Simulation summary

crystal, symmetry, measured, theory, modulus of rigidity [GPa], Young's modulus [GPa], negative ratio of transverse to axial strain, ρ [g/cc], K [GPa], elastic anisotropy (universal index)
MgPt5Te, P4/mmm, -, r²SCAN, 64.7, 174, 0.34, 15.7, 182, 0.33
GaSc3C, "Pm-3m, no. 221", -, r²SCAN, 93.6, 218, 0.16, 4.04, 108, 0.05
Cr3GaS5, "P1, no. 1", -, r²SCAN, 32.0, 79.1, 0.23, 3.74, 47.8, 0.58
BeLiSb, "P6_3mc, no. 186", -, r²SCAN, 50.6, 118, 0.16, 4.50, 58.1, 0.04
NbFeNiO4F2, "Pm, no. 6", -, r2SCAN+U, 71.0, 186, 0.31, 5.09, 158, 1.4
Zn4NiMg5, "P4/mmm, no. 123", -, r²SCAN, 28.9, 75.3, 0.30, 4.44, 64.1, 6.0
Sn4PtIr, "P4/mmm, no. 123", -, r²SCAN, 39.8, 107, 0.35, 10.9, 119, 0.00
nickel selenate, "C2/c, no. 15", "NiSeO4 (NiSO4 type, Cmcm): density = 4.808 g/cm³ (298 K, X-ray density, X-ray powder diffraction)", r2SCAN+U, 17.9, 43.4, 0.21, 4.02, 23.1, 5.0
GaCoNiO4, "P4_122, no. 91", -, r2SCAN+U, 93.8, 245, 0.31, 6.17, 209, 0.23
Cs2ZrIBr5, I4mm, -, r2SCAN+rVV10, 8.0, 20.4, 0.27, 4.46, 14.6, 0.56
D03 CoFe3, -, -, r²SCAN, 100, 258, 0.29, 8.22, 202, 0.35
Ba6PtAg2, P21/c, -, r²SCAN, 5.8, 15.4, 0.32, 4.97, 13.9, 1.1